DFT results

Task: estimate the r²SCAN-D4//ωB97X-D3(BJ) result for the gas-phase dissociative electron attachment e⁻ + TiF(NH3) → TiF⁻ + NH3 (remark: not checked against measurements; a ground state's spin is unsure).
Answer: thermochemical threshold energy at 0 K 0.28 eV